| Formula | Functional | Bulk modulus B0 [GPa] |
|---|---|---|
| CsCl-type HgLi | DFT-PBEsol | 39 |